{"compound": "Sc6PtCu5", "space_group": "Cmmm", "method": "HSE", "DOS within ~0.4 eV of E_F [states/eV per atom]": 0.527}
{"compound": "HfZrNb2S8", "space_group": "C2/m", "system": "neutral Nb-on-S antisite (site 4 of 4), 24-atom cell", "method": "vdW-DF", "DOS within ~0.4 eV of E_F [states/eV per atom]": 0.425}
{"compound": "Pd3Al", "space_group": "P4/mbm", "system": "Ga substituting for Al, 1 in 8", "method": "r2SCAN+SOC", "DOS within ~0.4 eV of E_F [states/eV per atom]": 0.545}
{"compound": "Y4Cu2ZnGa", "space_group": "R-3m", "method": "LDA", "DOS within ~0.4 eV of E_F [states/eV per atom]": 0.891}
{"compound": "U3Si", "space_group": "I4/mcm", "system": "Ge substituting for Si, 25% Ge", "method": "GGA-PBEsol", "DOS within ~0.4 eV of E_F [states/eV per atom]": 2.194}
{"compound": "Ni2Cu7", "space_group": "P-62m", "method": "GGA-PBEsol", "DOS within ~0.4 eV of E_F [states/eV per atom]": 0.688}
{"compound": "Au4Ag4GaSn15", "space_group": "P1", "method": "r²SCAN", "DOS within ~0.4 eV of E_F [states/eV per atom]": 0.417}
{"compound": "Hf6PdAs2", "space_group": "P31m", "system": "neutral V_As, simulation box of 27 atoms", "method": "r2SCAN+rVV10", "DOS within ~0.4 eV of E_F [states/eV per atom]": 0.708}
{"compound": "Ti5Sn3", "space_group": "P63/mcm", "method": "mBEEF", "DOS within ~0.4 eV of E_F [states/eV per atom]": 0.811}
{"compound": "Sr2Au6Ge3", "space_group": "P31m", "method": "HSE", "DOS within ~0.4 eV of E_F [states/eV per atom]": 0.347}
{"compound": "Sr2Ir3Rh", "space_group": "R-3m", "system": "Na_Sr, 1 of 8 replaced", "method": "TM", "DOS within ~0.4 eV of E_F [states/eV per atom]": 0.962}
{"compound": "SiSn", "space_group": "I-4m2", "method": "HSE", "DOS within ~0.4 eV of E_F [states/eV per atom]": 0.034}
{"compound": "Ti2CrMnO8", "space_group": "Cm", "method": "GGA-PBEsol", "DOS within ~0.4 eV of E_F [states/eV per atom]": 0.279, "spin polarization P close to the Fermi level [%]": 92.48, "Voigt–Reuss–Hill shear modulus [GPa]": 66.44, "Hill Young's modulus E_H [GPa]": 178.8, "ω_max(Γ) of the simulation cell [cm^-1]": 812.0, "max. atomic spin moment m_s [Bohr magnetons]": 2.393}
{"compound": "Ti4IrCo", "space_group": "P4/mmm", "method": "GGA-PBEsol", "DOS within ~0.4 eV of E_F [states/eV per atom]": 0.766, "spin polarization P close to the Fermi level [%]": -0.03, "max. atomic spin moment m_s [Bohr magnetons]": 0.101}
{"compound": "Pd3Ag2Sn", "space_group": "C2/m", "method": "r2SCAN+SOC", "DOS within ~0.4 eV of E_F [states/eV per atom]": 0.285}
{"compound": "Mo3RuCo2Si3", "space_group": "P3m1", "system": "Ga_Si (next to 3 Co, 3 Mo, 1 Ru and 3 Si), 1 of 12 replaced", "method": "GGA-PBEsol", "DOS within ~0.4 eV of E_F [states/eV per atom]": 0.593}